Im-3m Na(110) on P21/c Ba3As14(010) by r2SCAN+rVV10 (remark: this method failed a lab check: work of separation) -> work of separation 0.57 J/m²
Al(111) on Ga2O3(010) (β-gallia structure) by r2SCAN+rVV10 -> spacing 1.93 Å
largely disordered IrTi–HfO2 interface, with 4.5 O/nm² at the interface by r2SCAN (remark: a learned potential made the glass) -> work function of the parted electrode 4.230 eV
AlInAs2(001) [zincblende (100)]/Ba3TiS5(001) by r2SCAN+rVV10 with HSE06 band edges -> valence offset (film less substrate) -0.23 eV, conduction offset (film less substrate) -1.03 eV